First-principles data

Q: What does GFN1-xTB (tight binding) give for AlGa5In2As8 in P3m1?
A: The atomic volume is 24.2 Å³ per atom.

Q: What does PBEsol give for ScAl3N4 in R3m (-0.75% biaxial strain in the (0001) plane)?
A: The atomic volume is 11.2 Å³ per atom.

Q: What does PBEsol give for Zn2Cu3Sb in P-3m1?
A: The atomic volume is 14.7 Å³ per atom.

Task: estimate the r2SCAN+D3(BJ) result for In3TlH4S4 in P1.
Answer: atomic volume 22.6 Å³ per atom

Q: What does PET-MAD-S 1.6 (machine-learned potential) give for Mg2CaAsP in P3m1 (3 + 3 superlattice)?
A: The atomic volume is 22.4 Å³ per atom.

Task: estimate the r2SCAN result for GaIn2Fe6Ti3 in Immm (remark: doubtful).
Answer: atomic volume 14.5 Å³ per atom

Q: What does MACE-MPA-0 (machine-learned potential) give for double perovskite TaScBa2O6 in Fm-3m?
A: The atomic volume is 14.4 Å³ per atom.

Task: estimate the PBEsol result for ThLi2Rb2O4 in C2/m (+0.75% biaxial strain in the (010) plane).
Answer: atomic volume 16.1 Å³ per atom

Task: estimate the PET-OMat-S (machine-learned potential) result for lanthanum nickel borocarbide in I4/mmm.
Answer: atomic volume 11.7 Å³ per atom

Q: What does MACE-MPA-0 (machine-learned potential) give for InNb2Hf2 in I4/mmm?
A: The atomic volume is 20.4 Å³ per atom.

Task: estimate the HSE06 result for Ni7Li in Fm-3m.
Answer: atomic volume 11.0 Å³ per atom

Task: estimate the PET-OMAD-S (machine-learned potential) result for Ta3MoGeP3 in Amm2.
Answer: atomic volume 15.5 Å³ per atom